Calculated properties

At the r²SCAN+rVV10 level, rutile TiO2 with 2 Y for Ti and 1 O vacancy in 8 formula units (lowest arrangement found, (101) film clamped to the lattice of MoO2, space group P1, the ideal rutile cell's axes) (remark: not checked against measurements; the film keeps a shear from its dopants' order) shows an a of 4.668 Å, a cell parameter along the b axis of 4.857 Å and a cell length c of 3.133 Å.

At the LDA level, layered hexagonal (held flat) ZnO with Sn on 2.08% of the cation sites and compensating vacancies on 2.08% of the cation sites (stress-free, one quasi-random Zn46SnO48 cell) (remark: not checked against measurements) shows a lattice constant a of 3.370 Å and a c-axis length of 4.449 Å.

According to PBEsol, zinc blende GaN with Mg on 8.33% of the cation sites and Ge on 8.33% of the cation sites (stress-free, one quasi-random Ga40Mg4Ge4N48 cell) (remark: not checked against measurements) has a lattice constant a of 4.509 Å.

According to HSE06, polar Pca2₁ HfO2 with cation-site fractions of 6.25% Ba and 6.25% W (σ = 0, single SQS configuration, Hf28Ba2W2O64) (remark: not checked against measurements) has a lattice constant a of 5.334 Å, a unit-cell edge b of 5.092 Å and a c-axis length of 5.123 Å.

At the r2SCAN level, wurtzite GaN with Be on 25% of the cation sites and Zr on 25% of the cation sites (stress-free, one quasi-random Ga24Be12Zr12N48 cell) (remark: not checked against measurements) shows a lattice constant a of 3.239 Å and a c-axis length of 5.018 Å.

According to r²SCAN+rVV10, rock salt ZnO with S on 8.33% of the anion sites (Zn48O44S4 supercell, cell shape and volume relaxed to zero stress) (remark: not checked against measurements) has a lattice constant a of 4.337 Å.

According to r²SCAN+rVV10, rock salt AlN with In on 12.5% of the cation sites and Gd on 12.5% of the cation sites (stress-free, one quasi-random Al36In6Gd6N48 cell) (remark: not checked against measurements) has a lattice constant a of 4.294 Å.

According to LDA, rutile TiO2 with 3 Sb for Ti and 1 Li for Ti in 16 formula units (lowest arrangement found, stress-free, space group C2, the ideal rutile cell's axes a ≤ b) (remark: not checked against measurements; the rutile cell can't hold a distortion that may lower it) has an a of 4.580 Å, a cell parameter along the b axis of 4.583 Å, a cell length c of 2.960 Å, a volume per f.u. of 31.06 Å³ and a maximum deviation from 90° of the angles between lattice vectors of 0.4 degrees.

According to r2SCAN, In-substituted ZnO in the rocksalt structure (cation-site occupancy: 8.33% In, 4.17% compensating vacancies) (σ = 0, single SQS configuration, Zn42In4O48) (remark: not checked against measurements) has a lattice constant a of 4.302 Å.

At the PBEsol level, zinc blende ZnS doped with 8.33% Mg on the cation sites (σ = 0, single SQS configuration, Zn44Mg4S48) (remark: not checked against measurements) shows a lattice constant a of 5.381 Å.

According to PBEsol, rock salt GaN with Zn on 4.17% of the cation sites and Ge on 4.17% of the cation sites (stress-free, one quasi-random Ga44Zn2Ge2N48 cell) (remark: not checked against measurements) has a lattice constant a of 4.223 Å.

At the r2SCAN level, Li-Ti codoped zincblende GaN with 12.5% and 25% of the cations replaced, respectively (σ = 0, single SQS configuration, Ga30Ti12Li6N48) (remark: not checked against measurements) shows a lattice constant a of 4.533 Å.

According to PBEsol, zinc blende ZnO doped with 16.7% Ca on the cation sites (σ = 0, single SQS configuration, Zn40Ca8O48) (remark: not checked against measurements) has a lattice constant a of 4.640 Å.

According to LDA, polar orthorhombic (Pca21) ZrO2 with Sc on 12.5% of the cation sites and compensating vacancies on 3.12% of the O sites ((111) growth plane, 0% biaxial strain, disorder represented by a single quasi-random Zr28Sc4O62 supercell) (remark: not checked against measurements; the polar phase is strongly distorted) has a lattice constant a of 5.155 Å, a unit-cell edge b of 5.025 Å and a c-axis length of 5.051 Å.

According to PBEsol, sphalerite-type ZnO with Ce occupying 4.17% of the cation sublattice and compensating vacancies occupying 4.17% of it (σ = 0, single SQS configuration, Zn44Ce2O48) (remark: not checked against measurements) has a lattice constant a of 4.549 Å.

According to r2SCAN, layered hexagonal (held flat) AlN with Hf on 6.25% of the cation sites and compensating vacancies on 2.08% of the cation sites (clamped to the wurtzite phase's (0001) plane at -3% biaxial strain, one quasi-random Al44Hf3N48 cell) (remark: not checked against measurements) has a lattice constant a of 3.048 Å and a c-axis length of 4.736 Å.

At the LDA level, B3 (zinc blende) Al0.75Sc0.25N with 4.17% of the anion sites substituted by P (σ = 0, single SQS configuration, Al36Sc12P2N46) (remark: not checked against measurements) shows a lattice constant a of 4.499 Å.

According to LDA, Mg-Ti co-doped h-BN-like GaN (8.33% Mg, 8.33% Ti of cation sites), constrained to be planar (in-plane cell vectors of the wurtzite phase's (0001) plane scaled by -2% biaxial strain, one special quasi-random Ga40Mg4Ti4N48 cell) (remark: not checked against measurements) has a lattice constant a of 3.115 Å and a c-axis length of 5.091 Å.

According to LDA, Ca-Zr co-doped h-BN-like GaN (8.33% Ca, 8.33% Zr of cation sites), constrained to be planar (in-plane cell vectors of the wurtzite phase's (0001) plane scaled by -2% biaxial strain, one special quasi-random Ga40Ca4Zr4N48 cell) (remark: not checked against measurements) has a lattice constant a of 3.174 Å and a c-axis length of 5.412 Å.

At the PBEsol level, polar orthorhombic (Pca21) Hf0.5Zr0.5O2 with Ba on 3.12% of the cation sites and Ta on 6.25% of the cation sites (stress-free, one quasi-random Zr15Hf14Ta2BaO64 cell) (remark: not checked against measurements) shows a lattice constant a of 5.260 Å, a unit-cell edge b of 5.052 Å and a c-axis length of 5.076 Å.

At the LDA level, Ca-Sn codoped zincblende GaN with 12.5% and 12.5% of the cations replaced, respectively (σ = 0, single SQS configuration, Ga36Ca6Sn6N48) (remark: not checked against measurements) shows a lattice constant a of 4.597 Å.

According to LDA, Ga-Lu co-doped h-BN-like AlN (16.7% Ga, 16.7% Lu of cation sites), constrained to be planar (σ = 0, single SQS configuration, Al32Ga8Lu8N48) (remark: not checked against measurements) has a lattice constant a of 3.376 Å and a c-axis length of 4.318 Å.

At the LDA level, Be-Zr codoped zincblende AlN with 25% and 25% of the cations replaced, respectively (σ = 0, single SQS configuration, Al24Be12Zr12N48) (remark: not checked against measurements) shows a lattice constant a of 4.400 Å.

At the r²SCAN+rVV10 level, wurtzite GaN with Sr on 4.17% of the cation sites and Ge on 4.17% of the cation sites (stress-free, one quasi-random Ga44Sr2Ge2N48 cell) (remark: not checked against measurements) shows a lattice constant a of 3.206 Å and a c-axis length of 5.215 Å.